First-principles data

Within GGA-PBEsol, orthorhombic BST 50/50 (Pmm2) (+1.6% uniaxial strain along [001]) is found to have an electron effective mass m* of 0.67 m_0.

Ga3AlP3As (Cm) (-3% uniaxial strain along [010]) was studied in WC, where its harmonic mean of the directional hole effective masses equals 0.195 m_0, its E_strained − E_unstrained equals 7.890 meV/atom and its longitudinal stress in uniaxial tension (+) or compression (−) equals -4.000 GPa.

Within DFT-LDA, cubic Al1 In1 O3 (Pm-3m) is found to have an average DOS within approximately ±0.2 eV of the Fermi level of 0.256 states/eV per atom, a G_Hill of 97.96 GPa, an E_Hill of 253.2 GPa, a C11 of 313.9 GPa, a C12 of 148.1 GPa and a C44 of 109.5 GPa.

monoclinic S2 Se1 Zn3 (Cm) (-1.6% uniaxial strain along [100]) was studied in GLLB-SC, where its calculated E_gap equals 3.06 eV.

orthorhombic Ge1 Si1 Ta1 Zr1 (Pmm2) was studied in GGA-PBEsol, where its mean atomic volume equals 17.0 Å3/atom.

Within PET-OMat-S (machine-learned potential), PdSn (Pnma) (-2% biaxial strain in the (100) plane) is found to have an E_strained − E_unstrained of 3.078 meV/atom and a mean in-plane normal stress in the tension-positive convention of -1.342 GPa.

Within PET-OMat-S (machine-learned potential), a two-dimensional structure of S3 Sb4 Se1 Te2 (+4% uniaxial strain along a shortest lattice vector, other dimensions held) (remark: without LO-TO splitting) is found to have a highest-frequency Γ mode without LO–TO splitting of 236 cm-1.

tetragonal C1 Cr2 N1 Nb2 (P4mm) was studied in GGA-PBE, where its average DOS within approximately ±0.2 eV of the Fermi level equals 0.428 states/eV per atom.